crystal & case & method & remark & proportion of the conduction-band-edge state localised in layer 3 from the bottom [%] & proportion of the conduction-band-edge state localised in layer 4 from the bottom [%] & proportion of the conduction-band-edge state localised in layer 5 from the bottom [%] & proportion of the conduction-band-edge state localised in layer 6 from the bottom [%] & proportion of the conduction-band-edge state localised in layer 7 from the bottom [%] & proportion of the conduction-band-edge state localised in layer 8 from the bottom [%] \\
\hline
an 8-layer stack of MoSe2 in AbA BcB CaC AbA BcB CaC AbA BcB stacking & sites lettered from the bottom, anions in capitals & rev-vdW-DF2 with spin-orbit coupling & not checked against measurements & 24 & 9 & 2 & 0.00 & 0.00 & 0.00 \\
8-layer stack of BN in Ab Bc Ca Ab Bc Ca Ab Bc stacking & stacking listed bottom to top, anions in uppercase & HSE06 on r2SCAN+rVV10 geometries & not checked against measurements & 1 & 3 & 10 & 24 & 37 & 26 \\